Simulation summary

Formula, Case, Method, Remark, d_avg of the bonds involved in the stretching mode [Å]
"SiO2(101) (α-cristobalite, 4.9 single silanols/nm²)", "band of the Si-O stretch of OH bonded to Si (mixed with the motion of the slab's own bonds; the lower in wavenumber of 2 such; 3 modes per cell) at the reacting site after the step O-SiMe3* + MoO2Cl2 → O-MoO2Cl* + SiMe3Cl (earlier: SiMe3(NMe2) binds at O-H and loses NMe2 as HNMe2), computational cell 1.6 nm² in area", rev-vdW-DF2, the product may have lower forms, 1.642